Formula  Space group  System  Theory  P displacement from the ideal lattice site [Å]
rutile stannic oxide  No. 136  substitutional P on the O site, q = +3, off-site relaxation to a geometry resembling P_i + neighboring vacancy  r²SCAN  1.34